1. Fe3Au2 (P4/mmm): MACE-MPA-0 (machine-learned potential) lowest optical phonon at the zone centre (negative if imaginary) 40.48 cm⁻¹
2. Fe6ZnGe (P4/mmm): PET-OMat-S (machine-learned potential) lowest optical phonon at the zone centre (negative if imaginary) 145.1 cm⁻¹
3. C18H10Cl2 (P-1), at 2 GPa: rVV10 lowest optical phonon at the zone centre (negative if imaginary) 30.43 cm⁻¹
4. Pb3Sn2MgS6 (C2/m): GGA-PBEsol lowest optical phonon at the zone centre (negative if imaginary) 40.05 cm⁻¹
5. C4H8N10S8 (P-1): rVV10 lowest optical phonon at the zone centre (negative if imaginary) 32.93 cm⁻¹
6. Mg2YSbO6 (R3): SevenNet-l3i5 (machine-learned potential) lowest optical phonon at the zone centre (negative if imaginary) 164.2 cm⁻¹
7. Co2Pt5Ni3Si5 (R3m): PET-OMat-S (machine-learned potential) lowest optical phonon at the zone centre (negative if imaginary) 27.89 cm⁻¹
8. GaInCr2O8 (P-3m1): GGA-PBEsol lowest optical phonon at the zone centre (negative if imaginary) -36.79 cm⁻¹, mean electronic relative permittivity 5.194, long-wavelength refractive index (mean over directions) 2.279